Computed values

- Ga₃Al₄P₆Bi in #160: BEEF-vdW (remark: doubtful: it includes the strain energy of another functional's geometry) ΔHf -0.41 eV atom⁻¹
- Ta4GaC2As in P-6m2: hybrid DFT (HSE06) ΔHf -0.68 eV atom⁻¹